First-principles data

Compound  Symmetry  Case  Method  Remark  Net moment [μB per atom]  lab value
Ni5Ag  Cmmm  -  PBEsol+SOC  -  0.45  -
Fe₂Ga₂S₅  P3̄m1  +1.2% strain applied along the [112̄0] axis  rVV10  not the ground state  0.79  -
VSnS₂Se₂  P3̄m1  -  OFR2  -  0.17  -
HfZr₂VN₄  Pmmm  using the HfZr₂NbN₄ cell parameters  GAM  -  0.26  -
FeRu3Pt4  I4/mmm  -  DFT (PBEsol)  not the ground state; doubtful  0.49  -
Nb₄Co₃Ir₅  P2/m  -  HSE12s  -  0.44  -
MnFe₇N₂  I4/mmm  -  PBEsol+SOC  not the ground state  2.00  -
MnPt₅  Cmmm  -  DFT (PBEsol)  -  0.74  -
NiPtF₆  R3̄  (101̄0) biaxial strain, ε_∥ = +1.5%, ε_⊥ = 0  DFT (r2SCAN)  -  0.25  unstrained NiPtF6 (LiSbF6 type, R-3): saturation moment per atom 0.136 μB (4.2 K, magnetization vs 1/H)
Ti₂CuPd₅  I4/mmm  -2.4% (001) biaxial strain  DFT (LDA)  -  0.09  -
Co₄Ga₃Ge  P4/mmm  +0.5% strain applied along the [110] axis  hybrid DFT (HSE06)  -  0.43  -
ScRuCo2C  P4/mmm  -  PBEsol+SOC  -  0.19  -
Lu₂TiCo₃  P2/m  -  DFT (PBEsol)  -  0.16  -
MnRh₂Al₃  P4/mmm  +2% (110) biaxial strain  TPSS  -  0.41  -
Fe2CuAl3  P4/mmm  -0.75% uniaxial strain along [110]  TM  -  0.03  -
MnTiF₆  R3̄  -  DFT (PBEsol)  -  0.62  -
Ti₆Ga₂C  Fm3̄m  -  BLYP  -  0.00  -
CoIn₂Cu  P4/mmm  -  HSE12s  not the ground state; doubtful: it relaxed to a cell whose proportions differ from the given one's by over 8%  0.50  -
VCr₃Se₃S₃  P1  -  r²SCAN+rVV10  not the ground state  1.10  -
TiCu₃  P4/mmm  -  TM  doubtful  0.24  -
BaMn₂Sn₂  I4/mmm  -  DFT (r2SCAN)  -  0.00  -
Ta₆Mn₄CoPd  I4/mmm  -  BLYP  -  0.13  -
Pd₄Ni  Fmmm  -  optB86b-vdW+SOC  -  0.38  -
ScMnCo4  F-43m  -  r²SCAN+rVV10  -  1.64  -
orthorhombic CuGeO₃  -  -  PBEsol+SOC  not the ground state  0.20  -
MoAlOCl₄  C2/m  -  rVV10  doubtful  0.01  -
FeIrCu₂  P4mm  -  hybrid DFT (HSE06)  not the ground state  0.91  -
CaZrCo₂  P4/mmm  -  PBEsol+SOC  -  0.14  -
CoNi₃  I4/mmm  -  DFT (LDA)  -  0.87  CoNi3 (Fm-3m): saturation moment per atom 0.9 μB (extrapolated to 0 K and infinite field, magnetic induction)
Ba₂LaRuO₆  R3̄  uniaxially strained by +2% along [0001], zero transverse strain  B1WC  not the ground state  0.30  -
D03-ordered Fe₃Al  -  +2% (001) biaxial strain  TASK  -  1.95  unstrained Fe3Al (Fm-3m): saturation moment per atom 1.3 μB
Hf₂TiSb  P4/mmm  -  WC  -  0.06  -